Computed values

CuV2O6 (I4122) by r²SCAN+U -> atomic volume 33.4 Å³ per atom
NaAlC (F-43m) by r²SCAN -> atomic volume 12.8 Å³ per atom
Cr2B3O8 (I212121) by r²SCAN+U -> atomic volume 7.8 Å³ per atom
AcI3 (P63/m) by r²SCAN -> atomic volume 43.2 Å³ per atom